Calculated properties

We ran LAK + Landauer transport on Mg at the Σ3 (111)[1-10] symmetric tilt grain boundary in bcc W (substituting for W, 5.75 solute atoms per nm²) (remark: the same calculation in r2SCAN missed its lab check on pure metals' clean boundaries; may not be converged) and found that its solute-induced increase in specific grain boundary resistance is 1.97 fΩ m², its RA product is 3.65 fΩ m², its electron reflection coefficient R (mean) is 72.9 % and its Landauer conductance per unit area is 0.1998 ×10¹⁵ S/m². When Cl at the asymmetric 52.2° grain boundary (3 -4 0)/(2 -11 10) (Σ75) in fcc Ir (lowest arrangement found, 3.61 solute atoms per nm²) is calculated with PBEsol+SOC + Landauer transport (remark: the same calculation in r2SCAN missed its lab check on pure metals' clean boundaries; the solute changed the boundary's structure; a lower structure may exist), the solute-induced increase in specific grain boundary resistance is 0.151 fΩ m², the RA product is 0.762 fΩ m², the mean electron reflection probability for incidence from the (3 4̄ 0) grain is 59.8 %, the mean electron reflection probability for incidence from the (2 1̄1 10) grain is 59.3 % and the Landauer conductance per unit area is 0.7817 ×10¹⁵ S/m². We ran r2SCAN + Landauer transport on Ta substituting for Ru at the Σ3 (111)[1-10] symmetric tilt grain boundary in CsCl-type RuAl (1.62 solute atoms per nm²) (remark: this method missed its lab check on pure metals' clean boundaries; may not be converged) and found that its solute-induced increase in specific grain boundary resistance is 0.16 fΩ m², its RA product is 1.66 fΩ m², its electron reflection coefficient R (mean) is 69.8 % and its Landauer conductance per unit area is 0.4198 ×10¹⁵ S/m². We ran r2SCAN + Landauer transport on Ru in the core of the Σ13 (320)[001] STGB in FCC Cu (substituted for Cu, areal solute concentration 1.45 atoms/nm²) (remark: this method missed its lab check on pure metals' clean boundaries; what a magnetic solute adds depends strongly on the functional; the functionals differ on the solute's moment; may not be converged) and found that its solute-induced increase in specific grain boundary resistance is 0.172 fΩ m², its RA product is 0.289 fΩ m², its electron reflection coefficient R (mean) is 25.2 % and its Landauer conductance per unit area is 0.8716 ×10¹⁵ S/m². When Ag at the Σ = 5 (310)[001] symmetric tilt grain boundary in bcc Mo (substituted for Mo, areal solute concentration 1.27 atoms/nm²) is calculated with r2SCAN + Landauer transport (remark: this method missed its lab check on pure metals' clean boundaries; may not be converged), the solute-induced increase in specific grain boundary resistance is 0.19 fΩ m², the RA product is 0.858 fΩ m², the electron reflection coefficient R (mean) is 51.3 % and the Landauer conductance per unit area is 0.5978 ×10¹⁵ S/m². We ran LAK + Landauer transport on copper incorporated on the nickel sublattice at the Σ5 (210) symmetric tilt grain boundary about [001] in CsCl-type NiAl (1.36 solute atoms/nm²) (remark: the same calculation in r2SCAN missed its lab check on pure metals' clean boundaries; may not be converged) and found that its solute-induced increase in specific grain boundary resistance is 0.031 fΩ m², its RA product is 0.882 fΩ m², its electron reflection coefficient R (mean) is 47.2 % and its Landauer conductance per unit area is 0.5353 ×10¹⁵ S/m². We ran r2SCAN + Landauer transport on Cl substituting for Al at the Σ5 (310)[001] symmetric tilt grain boundary in θ-CuAl2 (2.2 solute atoms/nm²) (remark: this method missed its lab check on pure metals' clean boundaries; may include another fault beside the boundary; may not be converged) and found that its solute-induced increase in specific grain boundary resistance is 0.303 fΩ m², its RA product is 0.805 fΩ m², its electron reflection coefficient R (mean) is 42.7 % and its Landauer conductance per unit area is 0.5299 ×10¹⁵ S/m². When the Co-decorated Σ9 (221)[11̄0] symmetric tilt grain boundary in fcc Rh (substituted for Rh, areal solute concentration 4.62 atoms/nm²) is calculated with PBEsol + Landauer transport (remark: the same calculation in r2SCAN missed its lab check on pure metals' clean boundaries; the functionals differ widely on the added resistance; what a magnetic solute adds depends strongly on the functional; may not be converged), the solute-induced increase in specific grain boundary resistance is 0.020 fΩ m², the RA product is 0.427 fΩ m², the electron reflection coefficient R (mean) is 48.9 % and the Landauer conductance per unit area is 1.145 ×10¹⁵ S/m².